First-principles data

1. PtGaAl$_4$ intermetallic in #141, (110) surface, film thickness 6.3 Å: LDA density of electronic states g(E) within roughly 0.2 eV on either side of the Fermi level 0.433 states/eV per atom
2. Cu2HgSnSe2Te2 in C2, S substituting for Se, 1 in 8: r2SCAN density of electronic states g(E) within roughly 0.4 eV on either side of the Fermi level 0.127 states/eV per atom
3. β-platinum(IV) oxide: SevenNet-l3i5 (machine-learned potential) formation energy -0.45 eV/atom [lab value: PtO2 (phase not stated): formation enthalpy -133.3 kJ/mol]
4. Zr$_2$PdGa intermetallic in #123, (110) surface, film thickness 4.3 Å: HSE06 density of electronic states g(E) within roughly 0.2 eV on either side of the Fermi level 0.880 states/eV per atom